First-principles data

Q: What does DFT (LDA) give for Al0.67Sc0.33N:As (wurtzite, 8.33% of anion sites substituted) (unstressed, disorder represented by a single Al32Sc16N44As4 quasirandom cell) (remark: not checked against measurements)?
A: The a lattice parameter is 3.298 Å and the c-axis lattice parameter is 5.067 Å.

Task: estimate the PBEsol ΔSCF on HSE06 geometries result for an O atom (bonded to 2 Si at 1.61 to 1.68 Å with an angle of 140°; 3.3 Å from the defect's centre; 0.8 Å into the amorphous SiO2 from the interface) at a Si dangling bond (backed by three Si, a centre of the Pb family) (charge -1; 0.5 Å into the Si0.75Ge0.25 from the interface) in a stack of SiO2/Si0.75Ge0.25(110) stack with the Si0.75Ge0.25 coherently strained to silicon (remark: atoms' shifts narrowly missed their lab check; one small model of the interface).
Answer: O 1s binding energy shift relative to the average inside the defect-free amorphous SiO2 -1.39 eV, ΔE_init(O 1s) relative to the mean binding energy inside defect-free a-SiO2 -0.36 eV and screening contribution to the O 1s binding-energy shift with respect to the average inside the a-SiO2 without the defect -1.03 eV

Task: estimate the DD-r2SCAN result for Co substituting for Zn in cubic ZnTe [F-43m, cubic] (net spin moment: 3 μB for charge 0, 2 μB for charge -1) (remark: such values missed their lab check).
Answer: E_rel (q = 0, from the q = -1 geometry) 0.16 eV, Huang–Rhys factor for lattice relaxation after the charge-state change -1 → 0, evaluated in charge state 0 12, effective vibrational energy ħΩ of the charge 0 state along the 0/-1 configuration coordinate 12 meV, E_rel (q = -1, from the q = 0 geometry) 0.16 eV, Huang–Rhys factor for lattice relaxation after the charge-state change 0 → -1, evaluated in charge state -1 12 and effective vibrational energy ħΩ of the charge -1 state along the 0/-1 configuration coordinate 12 meV

Task: estimate the HSE06 at r2SCAN's lattice result for Te substituting for Sb paired with Si substituting for Sb in GaSb-I (charge 0, Cs symmetry, local vibrational mode: the 3rd highest of 3).
Answer: harmonic frequency calculated in the 64-atom host supercell with one k-point 345 1/cm

Task: estimate the r2SCAN+rVV10//rev-vdW-DF2 result for adsorbed CH3NCH2 on the Al-terminated ZrAl3(110) slab in the D0₂₃ structure (remark: the same calculation in rev-vdW-DF2 missed its lab check).
Answer: ΔE_ads (negative for stable adsorption) -1.68 eV and ΔE_f (vs. CH4(g), NH3(g), H2(g)) 1.81 eV

Q: What does DFT-HSE06 give for a Si atom (bonded to 4 O at 1.61 to 1.64 Å; 6.1 Å from the defect's centre; 1.1 Å into the amorphous SiO2 from the interface) at an O vacancy with added H (charge +3; 0.6 Å into the amorphous InGaZnO4 from the interface) in a stack of atomistic model 2 of the all-amorphous SiO2-on-InGaZnO4 stack (remark: one small model of the interface; includes a wider rearrangement of the stack; atoms move off their sites; the passivant doesn't stay bonded at the defect)?
A: The ground-state IAO charge of Si is 1.79 e.

Q: What does DFT-PBEsol give for vacancies created by randomly removing Zr atoms in tetragonal Zr2Si [I4/mcm, tetragonal] (9% Zr-site defects, equivalent to 6.2 in every 100 lattice sites, spins initialized ferromagnetically) (remark: from only one cell; not fully relaxed; relaxed without spin)?
A: The estimated relative weight of Zr states in the Fermi-level PDOS is 95 % and the estimated relative weight of Si states in the Fermi-level PDOS is 5 %.

Task: estimate the DFT-PBEsol result for Cu substituting for Co at the Σ3 (112)[1-10] symmetric tilt grain boundary in fluorite CoSi2 (one solute atom per 1.04 nm²) (remark: not checked against measurements).
Answer: energy change on moving the solute from a substitutional site in bulk CoSi2 to the most stable segregation site -0.22 eV